First-principles data

r2SCAN+rVV10 gives BaMo<sub>2</sub>As<sub>2</sub> [P-6m2, #187] a magnetization M of 0.00 Bohr magnetons per atom.
r²SCAN gives LaBN [Cmcm, #63] a magnetization M of 0.00 Bohr magnetons per atom.
r²SCAN predicts that NaNbTeS [R3m, #160] has a magnetization M of 0.00 Bohr magnetons per atom.
r²SCAN gives Ba<sub>2</sub>CuAsF<sub>2</sub> [P6<sub>3</sub>/mmc, #194] a magnetization M of 0.00 Bohr magnetons per atom.